Simulation summary

Calculations on perovskite CrTmO₃ with r2SCAN+U (remark: 4f moments left out) yield a magnetization M of 0.00 μB per atom.